Calculated properties

formula; system; functional; remark; length of the newly formed Cl-Zr bond in the product [Å]
non-crystalline ZrF4; ligand transfer F* + SiHCl(CH3)2 → Cl* + SiHF(CH3)2, which hands Cl to a top Zr atom (originally bonded to 6 F), surface unit cell of 1.39 nm²; r2SCAN+rVV10; one site of one small amorphous model; 2.32